Calculated properties

## Zr6Ga3C2N (C2/m, No. 12)
DFT-r2SCAN results
ε′(633 nm): 1.7
imaginary part of the dielectric constant at a wavelength of 633 nm: 21

## Li2PaPt2 (R-3m)
DFT-r2SCAN results
interband imaginary permittivity ε″ at 0.5 eV: 50
interband imaginary permittivity ε″ at 0.75 eV: 29
interband imaginary permittivity ε″ at 1 eV: 27
interband imaginary permittivity ε″ at 1.25 eV: 29
interband imaginary permittivity ε″ at 1.5 eV: 22
interband imaginary permittivity ε″ at 2 eV: 16

## Mg2NiRhGe2 (Ibam, No. 72)
DFT-r2SCAN results
maximum ρλ over the transport axes: 16.9 ×10⁻¹⁶ Ω m²

## Ag2CuZnF6 (P2_1/c, No. 14)
DFT-r2SCAN results
dNN(Cu–F): 1.92 Å
dNN(Zn–F): 1.97 Å
dNN(Ag–F): 2.41 Å

## AgVTeO5 (P2_1/c, No. 14)
DFT-r2SCAN results
number of 4d electrons per silver atom in filled states: 9.9
band center ε_4d − E_VBM of occupied Ag states: -1.13 eV
number of 3d electrons per vanadium atom in filled states: 3.0
band center ε_3d − E_VBM of occupied V states: -3.81 eV
number of 5s electrons per tellurium atom in filled states: 1.4
band center ε_5s − E_VBM of occupied Te states: -8.67 eV

## LiZnPO4 (R3, No. 146)
DFT-HSE06 results
calculated minimum direct band gap: 6.26 eV
calculated E_gap with SO coupling: 6.26 eV

## Y2Pt4Ga3Ge (P-4m2, No. 115)
DFT-r2SCAN results
ε′(633 nm): -3.5
imaginary part of the dielectric constant at a wavelength of 633 nm: 17

## Rb3IO4 (Imm2, No. 44)
DFT-r2SCAN results
effective mass of electrons along the crystallographic c axis: 0.86 m₀
electron m* (∥ a): 0.90 m₀
electron mass parallel to the b-axis: 15 m₀

## SrCo2As2 (I4/mmm, No. 139)
r²SCAN + spin-orbit coupling results
anisotropy constant K: 0.99 MJ/m³
magnetocrystalline energy: 0.28 meV per magnetic atom

## CeNiSb2 (P2_1/m, No. 11)
DFT-r2SCAN results
number of 5d electrons per cerium atom in filled states: 2.3
occupied Ce 5d band center relative to the Fermi level: -2.69 eV
number of 4f electrons per cerium atom in filled states: 1.2
occupied Ce 4f band center relative to the Fermi level: -0.42 eV
number of 3d electrons per nickel atom in filled states: 9.0
occupied Ni 3d band center relative to the Fermi level: -1.78 eV

## C24H30Fe4O14 (P-1)
r²SCAN+rVV10 results
stiffness matrix element C45: 1.3 GPa
stiffness matrix element C46: 8.3 GPa
stiffness matrix element C56: 0.8 GPa

## C2H6BaN4O5 (P2_1/c, No. 14)
r²SCAN+rVV10 results
stiffness matrix element C11: 34.4 GPa
stiffness matrix element C12: 27.0 GPa
stiffness matrix element C13: 21.2 GPa
stiffness matrix element C22: 58.4 GPa
stiffness matrix element C23: 27.4 GPa
stiffness matrix element C33: 80.1 GPa

## Bi2MoO4(TeO3)2 (C2/c, No. 15)
r²SCAN+rVV10 results
V/N: 14.3 Å³ per atom

## Ba5Rh2Ag (I4/mcm, No. 140)
DFT-r2SCAN results
calculated band gap: 0.00 eV

## Tl(HF)2(AsF6)F2 (P21/c)
r²SCAN+rVV10 results
number of 6s electrons per thallium atom in filled states: 0.6
band center ε_6s − E_VBM of occupied Tl states: -4.88 eV
number of 6p electrons per thallium atom in filled states: 0.5
band center ε_6p − E_VBM of occupied Tl states: -3.00 eV
number of 4s electrons per arsenic atom in filled states: 0.6
band center ε_4s − E_VBM of occupied As states: -8.78 eV

## Ba2FeF6 (Cmce, No. 64)
r²SCAN+U results
shear modulus G: 21.1 GPa
modulus of elasticity: 56.5 GPa
Poisson's ratio (μ): 0.34
ρ_calc: 4.55 g/cc
bulk modulus of elasticity: 58.9 GPa
universal elastic anisotropy index: 0.18